First-principles data

When GdDyCu$_2$O$_2$Se$_2$ in P4mm is calculated with r²SCAN, the ΔE to next VB (same spin) is 0.00 eV.
When BaSmFe$_2$O$_5$ in P4/mmm is calculated with r2SCAN+U, the ΔE to next VB (same spin) is 1.52 eV.
When copper hydrogen phosphate (CuHPO$_4$) in R-3 is calculated with r²SCAN, the ΔE to next VB (same spin) is 0.00 eV.
When TlCoVCl$_6$ in C2 is calculated with r2SCAN+U+rVV10, the ΔE to next VB (same spin) is 0.07 eV.